Computed values

Calculations on MnFeNi$_{6}$ (P4/mmm, tetragonal) with WC yield a net magnetization of 1.2 μB/atom.